Formula & Symmetry & System & Functional & Remark & Result \\
\hline
TaN & P-6m2 & dissolved Ti, rich limits set by the pure elements or spontaneous vacancies, ignoring other compounds & r2SCAN & not checked against measurements; this route is in doubt & equilibrium activation energy of diffusion as an interstitial, from its most stable site (Ta-rich) 14.12 eV; equilibrium activation energy of diffusion as an interstitial, from its most stable site (N-rich) 16.78 eV \\
isolated neutral V–Br atom pair & - & lowest state found, head-on (180° c.m. scattering), c.m. energies & scalar-relativistic PBE0 & not checked against measurements & distance of closest approach (at 1000 eV) 0.550 Å; distance of closest approach (at 3000 eV) 0.384 Å \\
fluorine substituting for oxygen in amorphous InGaZnO$_4$ with a low density of 5.24 g/cm³ & - & for E$_F$ at the conduction band minimum and ½F$_2$ and ½O$_2$ reservoirs, at the oxygen site formerly bound to gallium at 1.80 and 1.87 Å and zinc at 1.95 Å & HISS & a learned potential made the glass; not checked against measurements; one site in one model & formation energy (charge +1) -0.14 eV \\
amorphous In-Ga-Zn-O (In:Ga:Zn = 2:2:1) & - & O atom (bonded to 2 In and 1 Ga; 3.24 Å from the defect) at interstitial H (charge -1; as H on metal; nearest metals Ga at 1.8 Å, Zn at 1.9 Å, In at 2.0 Å, Ga at 3.3 Å and Zn at 3.7 Å) & LAK on r2SCAN geometries & such values missed their lab check; a learned potential made the glass; usually not the lowest form at this charge & quadrupole coupling C_Q of ¹⁷O 4.58 MHz \\